DFT results

crystal & space group & case & theory & remark & result \\
\hline
gas-phase reaction HfCpCl3 + SiH(NH2)3 → HfHCpCl2 + SiCl(NH2)3 & - & second reactant: a molecular model of a hydride on nitride; surface modeled: silicon nitride & ωB97X-D3(BJ) & - & Hf-H distance (new bond in the first product) 1.83 Å; Hf-H Mayer bond order (new bond in the first product) 0.97; Hirshfeld charge on the Hf in the first product 0.54 e; Si-Cl distance (new bond in the second product) 2.07 Å; Si-Cl Mayer bond order (new bond in the second product) 1.10; Hirshfeld charge on the Si in the second product 0.44 e \\
polar dissociation of an isolated CF₂ClBr molecule to CF₂Br⁺ and Cl⁻ by electron impact & - & - & B2GP-PLYP-D3(BJ)//ωB97X-D3(BJ) & not checked against measurements & thermochemical threshold energy at 0 K 8.16 eV \\
gas-phase reaction Ti(OH) → Ti + OH & - & - & a collision-limit estimate on PBE0-D3(BJ) & not checked against measurements; a ground state's spin is unsure & log10 of an upper bound on the high-pressure rate constant in s⁻¹ (200 °C) -34.9; log10 of an upper bound on the high-pressure rate constant in s⁻¹ (300 °C) -26.1; log10 of an upper bound on the high-pressure rate constant in s⁻¹ (400 °C) -19.9 \\
atomic Cl on the bare (110) face of rutile GeO₂ & - & adsorbate surface density 0.93 × 10¹⁸ m⁻² & rev-vdW-DF2//r²SCAN+rVV10 & not checked against measurements; depends on the slab's thickness & adsorption energy (negative if bound) -1.20 eV; adsorption energy (against half a free Cl2 molecule) 0.21 eV \\
cluster of 4 W atoms on adsorbate-free tetragonal W₂N(001) isostructural with β-Mo₂N & - & most stable isomer not lying flat on the surface & PBEsol & the surface is metastable, as it has a lower form & shortest W-W distance within the cluster 2.45 Å; shortest distance to a surface N atom 2.05 Å; net Bader charge on the cluster 0.36 e; net Hirshfeld spin moment on the cluster 0.0 μB; adhesion energy against the free cluster frozen in this shape (positive if bound) 12.97 eV \\
reaction in which aqueous H₂O₂ retains its O–O bond while splitting the Ge–N bond of a Ge(OH)₃-NH₂ cluster mimicking an oxidized germanium nitride surface & - & 3 added explicit waters, c(etchant) = 1 mol/L, along the associative path & ωB97M-V/SMD//B3LYP-D4 & this method missed its lab check; the change with temperature is unreliable & Gibbs energy barrier at 80 °C (largest rise from the reactants or any minimum reached first) 64.3 kJ/mol; log10 of the Eyring rate per bond in s⁻¹ (80 °C, 1 mol/L of etchant) 3.4 \\
bare Ru(0001) versus amorphous SiO2 with 4.1 OH per nm² & - & initial uptake of tricarbonyl(trimethylenemethane)ruthenium after the inhibitor benzaldehyde (100 Pa; a layer with a one-molecule gap in each cell wherever it stays), precursor at 10 Pa & transition-state theory on optB88-vdW//r²SCAN+rVV10 (no better than guessing on published processes) & r2SCAN+rVV10 missed its lab check on sticking probabilities; first steps on ideal surfaces, not a film's selectivity; one patch of a glass that a learned potential made; the limits are for a further step that takes 1 s or no time; the reference surface relaxed to a lower form; the slab has a lower form; this approach missed its lab check on selectivity; uptake on Ru(0001) may be too high & lower limit of log10 of the uptake rate on Ru(0001) over that on SiO2 (250 °C) 1.0; lower limit of log10 of the uptake rate on Ru(0001) over that on SiO2 (350 °C) 0.9; upper limit of log10 of the uptake rate on Ru(0001) over that on SiO2 (250 °C) 3.3; upper limit of log10 of the uptake rate on Ru(0001) over that on SiO2 (350 °C) 4.8 \\
fluorine substituted for one titanium atom lying 4.2 Å beneath the aluminum-terminated (110) surface of gamma TiAl & - & F ends up off the lattice site after optimization, indexed with 4 atoms per unit cell & RPBE on rescaled rev-vdW-DF2 geometries & the same calculation in rev-vdW-DF2 missed its lab check on pure metals & substitution energy (F taken from gaseous HF minus ½ H2, Ti returned to solid Ti) 1.85 eV \\
an isolated pair of neutral V and Mn atoms & - & lowest electronic state found, relative to the separate atoms & scalar-relativistic ωB97M-V & not checked against measurements & interaction energy (1.1 Å apart) 25.95 eV; interaction energy (1.2 Å apart) 13.29 eV; interaction energy (1.3 Å apart) 6.506 eV; interaction energy (1.4 Å apart) 3.281 eV; interaction energy (1.5 Å apart) 1.742 eV; interaction energy (1.6 Å apart) 0.957 eV \\
ZnSe & - & substitutional Au on the Zn site (Au(Zn)) & r²SCAN with HSE06 band edges & a further charge may be stable; this method missed its lab check & highest stable charge 0.00 e; lowest stable charge -1 e \\
a-Ta₂O₅ (4.7 OH/nm²) & - & full inhibitor layer of 3-hexyne (bound by hexyne + H* → C6H11*), 1.27 nm² surface unit cell, packing density 3.1 molecules/nm² & rev-vdW-DF2//r²SCAN+rVV10 & r2SCAN+rVV10 missed its lab check on layers' densities and losses; one patch of a glass that a learned potential made; the slab has a lower form; this layer may not form & mean reaction energy per molecule -1.78 eV; reaction energy of putting back the most weakly held molecule -1.82 eV \\
amorphous In-Ga-Zn-O (In:Ga:Zn = 5:1:6) & - & O atom (bonded to 3 In and 1 Zn; 3.89 Å from the defect) at an O vacancy holding two H (charge +2; as one H on metal and a hydroxyl; the missing O was bonded to 1 In and 3 Zn; nearest metals Zn at 1.8 Å, In at 2.0 Å, Zn at 2.4 Å, Zn at 2.4 Å and In at 3.6 Å) & r2SCAN & not checked against measurements; a learned potential made the glass; includes a lasting rearrangement of the glass; without the cell's charged background, about 0.2 eV higher per unit of positive charge; with the core hole its sign may differ & initial-state O 1s binding-energy shift (relative to its element's mean in the defect-free film) -0.15 eV; initial-state O 1s binding-energy shift (relative to the same atom without the defect) 0.16 eV \\
polar orthorhombic (Pca21) Hf₀.₅Zr₀.₅O₂ with Ge on 6.25% of the cation sites & - & uniform switching with polar-spacer interchange, (111) film, ε_biax = -2%, one quasirandom Hf₁₅Zr₁₅Ge₂O₆₄ cell & r²SCAN+rVV10 & - & volume per cation site (at the transition state) 33.18 Å³; calculated band gap (at the transition state) 4.6 eV \\
CoSi2 & Fm-3m & off-center H on Co's site & r2SCAN & - & relaxation volume (192-site supercell) -1.2 Å³; distance from the defect atom to the nearest Si atom 1.71 Å; displacement of the H defect atom from the center of its site 0.90 Å; Bader charge of the H defect atom -0.73 e \\
Al(N(CH3)2)(Me-amd) adsorbed on Al/Rh-terminated RhAl(110) & - & Me-amd: N,N'-dimethylacetamidinate & rev-vdW-DF2 & - & net Bader charge on the adsorbate 0.46 e; work function change on adsorption (one adsorbate per 1.77 nm²) -0.99 eV; highest harmonic wavenumber of the adsorbate 3053 cm-1 \\
the gas-phase ion-pair formation e⁻ + ReCl3 → ReCl2⁺ + Cl⁻ + e⁻ & - & - & PBE0-D3(BJ)//ωB97X-D3(BJ) & not checked against measurements & thermochemical threshold energy at 0 K 8.63 eV \\